Q: What does ωB97X-D3(BJ) give for the gas-phase oxidative addition Rh(EtCp) + CH4 → RhH(EtCp)(CH3)?
A: The Hirshfeld charge on the Rh in the first reactant is 0.23 e, the C-H distance (reacting bond in the second reactant) is 1.10 Å, the C-H Mayer bond order (reacting bond in the second reactant) is 1.00 and the Hirshfeld charge on the C in the second reactant is -0.17 e.

Task: estimate the ωB97X-D3(BJ) result for gas-phase CH$_{4}$ activation by RhH(PF$_{3}$)$_{3}$ through oxidative addition to yield RhH$_{2}$(CH$_{3}$)(PF$_{3}$)$_{3}$.
Answer: Hirshfeld charge on the Rh in the first reactant -0.06 e, C-H distance (reacting bond in the second reactant) 1.10 Å, C-H Mayer bond order (reacting bond in the second reactant) 1.00 and Hirshfeld charge on the C in the second reactant -0.17 e